{"compound": "interstitial O near the SiO₂/Si₀.₇₅Ge₀.₂₅(110) interface, with the Si₀.₇₅Ge₀.₂₅ strained to Si", "system": "8.7 Å into the Si0.75Ge0.25 from interface 1, bonded to 2 Si at charge 0", "method": "r²SCAN", "remark": "one site in one model; shallow levels aren't counted", "lowest-energy charge state over the entire Si₀.₇₅Ge₀.₂₅ bandgap [e]": 0.00}